TlRbLa2O4 (space group P-6m2), lattice parameters set to CsRbLa2O4 values; DFT (r2SCAN); VRH shear modulus G 21.51 GPa; E_Hill 57.53 GPa; C11 129.4 GPa; C12 63.39 GPa; C13 21.12 GPa
Ti2CoNi2Si4 (space group P-3m1); MACE-MPA-0 (machine-learned potential); VRH shear modulus G 40.26 GPa; E_Hill 111.0 GPa; C11 225.8 GPa; C12 112.5 GPa; C13 116.3 GPa; C33 222.6 GPa
MnPt7 (space group I4/mmm); PET-OMat-S (machine-learned potential); VRH shear modulus G 57.40 GPa; E_Hill 157.0 GPa; VRH Poisson's ratio 0.368; aggregate compressional wave velocity V_P 3.793 km/s; shear sound speed (polycrystalline) 1.734 km/s; Θ_D (elastic) 233.6 K
WCo3 (space group Pm-3n); PET-OMat-S (machine-learned potential); VRH shear modulus G 40.49 GPa; E_Hill 114.9 GPa; C11 398.7 GPa; C12 153.3 GPa; C44 14.90 GPa; VRH Poisson's ratio 0.419
LiInGeS4 (space group I-4); PBEsol+D3; VRH shear modulus G 13.73 GPa; E_Hill 35.98 GPa; C11 44.33 GPa; C12 16.90 GPa; C13 31.73 GPa
kesterite-type Cu2ZnSiS4; DFT (r2SCAN); VRH shear modulus G 38.20 GPa; E_Hill 99.88 GPa; C11 118.4 GPa; C12 67.89 GPa; C13 71.54 GPa
NaS2TaO7 (space group Cmcm); MACE-MPA-0+D3(BJ) (machine-learned potential); VRH shear modulus G 26.57 GPa; E_Hill 64.10 GPa; VRH Poisson's ratio 0.206
Rh3GaC (space group Pm-3m); DFT (r2SCAN); VRH shear modulus G 81.20 GPa; E_Hill 218.8 GPa; C11 389.9 GPa; C12 162.8 GPa; C44 64.70 GPa; VRH Poisson's ratio 0.347
MnIr2 (space group C2/m); MACE-MPA-0 (machine-learned potential) (remark: not the ground state); VRH shear modulus G 128.0 GPa; E_Hill 311.1 GPa; VRH Poisson's ratio 0.215; aggregate compressional wave velocity V_P 4.459 km/s; shear sound speed (polycrystalline) 2.686 km/s; Θ_D (elastic) 369.5 K
Y2ScGaN4 (space group Fmmm); MACE-MPA-0 (machine-learned potential); VRH shear modulus G 89.34 GPa; E_Hill 228.5 GPa; largest normal-mode wavenumber at the simulation cell's Brillouin-zone center 620.3 1/cm; energy relative to the Pmm2 ordering 3.096 meV/atom; VRH Poisson's ratio 0.279; aggregate compressional wave velocity V_P 7.173 km/s
Cs2CdTiO4 (space group I-4); DFT (r2SCAN); VRH shear modulus G 13.11 GPa; E_Hill 36.07 GPa; C11 95.84 GPa; C12 28.48 GPa; C13 43.26 GPa
Ga3AlN3P (space group Imm2), Cm-type order, 42% pairs of dissimilar atoms; MACE-MPA-0+D3(BJ) (machine-learned potential); VRH shear modulus G 58.20 GPa; E_Hill 149.4 GPa; largest normal-mode wavenumber at the simulation cell's Brillouin-zone center 600.9 1/cm; energy relative to the R3m ordering 12.69 meV/atom; VRH Poisson's ratio 0.283; Vickers hardness (empirical model) 8.788 GPa
PrPtPdAl (space group P63mc); PET-OMat-S (machine-learned potential); VRH shear modulus G 35.32 GPa; E_Hill 94.55 GPa; C11 165.8 GPa; C12 92.33 GPa; C13 64.52 GPa; C33 123.7 GPa
PbAuBiSe3 (space group P21/m); PET-OMat-S (machine-learned potential); VRH shear modulus G 8.92 GPa; E_Hill 22.96 GPa; VRH Poisson's ratio 0.288; aggregate compressional wave velocity V_P 1.919 km/s; shear sound speed (polycrystalline) 1.047 km/s; Θ_D (elastic) 113.2 K
SbAl2NAs2 (space group Imm2); SevenNet-l3i5 (machine-learned potential); VRH shear modulus G 17.45 GPa; E_Hill 48.41 GPa; VRH Poisson's ratio 0.387; aggregate compressional wave velocity V_P 4.559 km/s; shear sound speed (polycrystalline) 1.957 km/s; Θ_D (elastic) 240.1 K
RbBeSb (space group P63/mmc); PET-OMAD-S (machine-learned potential); VRH shear modulus G 24.82 GPa; E_Hill 59.06 GPa; C11 91.16 GPa; C12 18.23 GPa; C13 8.40 GPa; C33 48.90 GPa